First-principles data

crystal & space group & system & theory & remark & result \\
\hline
RbAg3Te2 & P-1, no. 2 & Mn_Ag (next to 7 Ag and 3 Te), sublattice concentration 1/18 & TM & doubtful: the moment doesn't fit the electron count, so bands are partly filled on this k-mesh & calculated ε(lowest unoccupied) − ε(highest occupied) 0.000 eV \\
Nb8Pt(1 1 0) surface & I4/mmm, no. 139 & 13.7 Å thick & DFT (PBEsol) & - & surface energy per unit area 2.7 J/m2 \\
W5Ag & - & (010) film, about 14 Å thick ({100} on the underlying cubic axes), with Ta for the outermost W & hybrid DFT (HSE06) & - & density of states within about 0.2 eV of the Fermi energy 0.762 states/eV per atom \\
TiTaV2O6 & R3, no. 146 & W_V (site 1 of 2), sublattice concentration 1/8 & DFT (r2SCAN) & - & unit cell dimension a 5.071 Å; cell parameter along the c axis 14.54 Å; mean dopant–neighbour distance over the 6 closest atoms 2.120 Å; volumetric strain based on volume per atom -0.187 % \\